DFT results

C10H18AgN3O6 in P-1 was studied in r2SCAN+rVV10, where its elastic constant C$_{44}$ equals 6.6 GPa, its elastic constant C$_{55}$ equals 6.2 GPa, its elastic constant C$_{66}$ equals 9.4 GPa, its elastic constant C$_{14}$ equals 1.2 GPa, its elastic constant C$_{15}$ equals 1.6 GPa and its elastic constant C$_{16}$ equals 1.1 GPa.

CaGeSe$_{2}$ in #123 was studied in DFT-r2SCAN, where its Bader volume averaged over Ca sites equals 13.3 Å3, its Bader volume averaged over Ge sites equals 19.6 Å3 and its Bader volume averaged over Se sites equals 32.3 Å3.